a free-standing (010) film of 6 cation layers cut from monoclinic (P21/c) Hf0.5Zr0.5O2, Hf and Zr in alternate planes, at +3% biaxial strain, bare by r2SCAN+rVV10 (remark: not checked against measurements) -> polar displacement of the cations relative to the anions in the film's middle (in-plane magnitude) 0.156 Å, polar displacement of the cations relative to the anions in the film's middle (out-of-plane magnitude) 0.002 Å
a free-standing (100) film of 6 cation layers cut from rutile (P42/mnm) TiO2, 2×2 cell, with 5 H2O taken up on each face per 54 Å² cell by r2SCAN+rVV10 (remark: not checked against measurements) -> polar displacement of the cations relative to the anions in the film's middle (in-plane magnitude) 0.072 Å, polar displacement of the cations relative to the anions in the film's middle (out-of-plane magnitude) 0.000 Å
a free-standing (010) film of 5 cation layers cut from monoclinic (P21/c) ZrO2, bare by r2SCAN+rVV10 (remark: not checked against measurements; it may have no barrier to the lower form; only metastable) -> polar displacement of the cations relative to the anions in the film's middle (in-plane magnitude) 0.040 Å, polar displacement of the cations relative to the anions in the film's middle (out-of-plane magnitude) 0.020 Å
slab model of the monoclinic HfO2 (001) surface (P21/c, free-standing, 2 cation layers), clean slab by r2SCAN+rVV10 (remark: not checked against measurements; it may have no barrier to the lower form; only metastable) -> polar displacement of the cations relative to the anions in the film's middle (in-plane magnitude) 0.068 Å, polar displacement of the cations relative to the anions in the film's middle (out-of-plane magnitude) 0.019 Å